[r2SCAN+rVV10] GaWO3(OH)3(11-20) surface (space group P6_3, no. 173): surface formation energy = 0.75 J/m^2
[r2SCAN meta-GGA] Ti4VN5 (space group I4/m, no. 87): modulus of rigidity = 197 GPa, modulus of elasticity in tension = 481 GPa